Computed values

## gaseous OsF3, name: osmium trifluoride
PBE0-D3(BJ)//ωB97X-D3(BJ) results
remark: not checked against measurements; includes a large, rough spin-orbit shift; not a one-electron transition, so may not be a spectrum's first strong band
first VDE of the corresponding monoanion: 2.95 eV